When C4Ge3Ti (R3m, rhombohedral) (in the unit cell of TiSi3C4) is calculated with HSEsol, the calculated VBM–CBM gap is 1.53 eV. We ran Stillinger-Weber (force field) on ordered ZnS0.2Te0.8 (Imm2, orthorhombic) and found that its volume per atom is 26.5 Å3/atom.